Formula & Space group & Case & Method & Computed band-gap energy [eV] & experiment \\
\hline
Ca$_3$NiN & Cmcm, no. 63 & - & DFT (r2SCAN) & 0.00 & - \\
BiIBr$_2$ & C2/m, no. 12 & - & r2SCAN+D4 & 1.77 & - \\
cubic perovskite barium metasilicate & - & - & hybrid DFT (HSE06) & 3.33 & - \\
K$_3$Ta$_3$O$_6$(BO$_3$)$_2$ & P$\bar{6}$2m, no. 189 & - & DFT (r2SCAN) & 3.24 & band gap = 4.0 eV (powder, polymerisable complex gel synthesis) \\
RbTiO(BO$_3$) & P3, no. 143 & - & DFT (r2SCAN) & 3.82 & - \\
LiBeN & P4/nmm, no. 129 & - & rev-vdW-DF2 & 3.78 & - \\
Ca$_2$Pt$_3$O$_8$ & R$\bar{3}$m, no. 166 & - & DFT (r2SCAN) & 1.44 & - \\
palladium(IV) oxide (PdO$_2$) & P6$_3$mc, no. 186 & - & r2SCAN+rVV10 & 1.28 & - \\
Cs2PdP2 & Cmcm & - & hybrid DFT (HSE06) & 0.00 & - \\
ZnMo3S4 & P1 & - & hybrid DFT (HSE06) & 1.64 & - \\
cubic cesium tin tribromide & Pm$\bar{3}$m, no. 221 & - & r2SCAN+rVV10 & 0.45 & - \\
LiTiPdTl & F$\bar{4}$3m, no. 216 & - & DFT (r2SCAN) & 0.56 & - \\
CsOH & Cmc21 & - & hybrid DFT (HSE06) & 5.55 & - \\
In$_2$TeSe$_2$ & I4$_1$md, no. 109 & start: r²SCAN & GW (G₀W₀@r2SCAN) & 2.67 & - \\
YSnTe & P4/nmm, no. 129 & - & DFT (r2SCAN) & 0.00 & - \\
Li2SrGe2 & I4/mmm & - & DFT (PBEsol) & 0.00 & - \\
Lu$_2$Cr$_4$GaAl & R$\bar{3}$m, no. 166 & - & hybrid DFT (HSE06) & 0.96 & - \\
orthorhombic ordered W$_{0.5}$Mo$_{0.5}$AsSe & #38 & - & DFT (r2SCAN) & 0.47 & - \\
NaY$_3$SiS$_7$ & P6$_3$, no. 173 & - & hybrid DFT (HSE06) & 3.17 & - \\
BeZnSn2As4 & I-4 & - & hybrid DFT (HSE06) & 1.15 & - \\
Ba3SbI3 & Pmmm & - & an optimally tuned hybrid with spin-orbit coupling & 2.09 & - \\
BiNi$_3$Se$_6$ & R$\bar{3}$, no. 148 & - & DFT (r2SCAN) & 0.00 & - \\
CaPb$_3$Cl$_4$F$_4$ & P4mm, no. 99 & - & hybrid DFT (HSE06) & 4.78 & - \\
NaNbN$_2$ & Cm, no. 8 & - & hybrid DFT (HSE06) & 2.35 & - \\